Computed values

O vacancy with added H and OH near the interface of SiO2 on Si(001) (model 2), 0.8 angstroms inside the silicon from interface 1
functional: HISS
remark: one site in one model; one charge is only metastable; a lower structure may be missing; its rebonding leaves an atom further out short of a bond; the same calculation in HSE06 missed its lab check
ε(0/-1) − E_VBM, Si: 3.64 eV
ε(0/-2) − E_VBM, Si: 2.67 eV
ε(-1/-2) − E_VBM, Si: 1.70 eV

V_O near the interfaces of a HfO2/SiO2 bilayer on Si(001), depth 2.8 Å into a-HfO2 from the second SiO2–HfO2 interface (interface 3), bonded to 4 Hf
functional: HISS
remark: one site in one model; a metastable level in HSE06; the defect moves or rebonds away from this site; a nearby site is lower; a lower state of another sort isn't counted; a lower structure may be missing; the same calculation in HSE06 missed its lab check
ε(+2/+1) − E_VBM, Si: 1.33 eV